Simulation summary

MACE-MPA-0 (machine-learned potential) predicts that ordered Hf0.75Zr0.25O2 in Pmm2 has an energy relative to the ordered I-42m structure of -0.198 meV/atom.
PW91 predicts that Tl2InSbS4 in P-42m (remark: doubtful: it includes the strain energy of another functional's geometry) has an energy relative to the ordered I-42m structure of 0.392 meV/atom.
HSEsol predicts that LaBiAl2O6 in P42/mcm (remark: doubtful: it includes the strain energy of another functional's geometry) has an energy relative to the ordered I-42m structure of 3.671 meV/atom.
r2SCAN meta-GGA gives ordered ZnSe0.5Te0.25S0.25 in Amm2 an energy relative to the ordered I-42m structure of 22.42 meV/atom.